DFT results

| compound | case | theory | remark | ground-state spin multiplicity |
|---|---|---|---|---|
| gaseous BMe(PH3) | name: methyl(phosphine)boron | ωB97M-V//ωB97X-D3(BJ) | a ground state's spin is unsure | 3 |
| gaseous CI⁺ | cation of: iodomethylidyne radical | ωB97M-V//ωB97X-D3(BJ) | - | 1 |
| gaseous IrO2⁻ | anion of: iridium dioxide | ωB97M-V//ωB97X-D3(BJ) | - | 1 |
| gaseous NiF(dmap) | name: (1-dimethylamino-2-propoxo)fluoronickel | ωB97M-V//ωB97X-D3(BJ) | - | 3 |
| gaseous CoCl2(OH2)⁻ | in loosely held pieces, anion of: aquadichlorocobalt | ωB97M-V//ωB97X-D3(BJ) | - | 3 |
| gaseous TiCp(OH)2⁻ | anion of: (cyclopentadienyl)dihydroxotitanium | ωB97M-V//ωB97X-D3(BJ) | a ground state's spin is unsure | 3 |
| gaseous Hf(NH2)(NMe2) | name: amido(dimethylamido)hafnium | ωB97M-V//ωB97X-D3(BJ) | - | 1 |
| gaseous ReCl5 | - | ωB97M-V//ωB97X-D3(BJ) | - | 3 |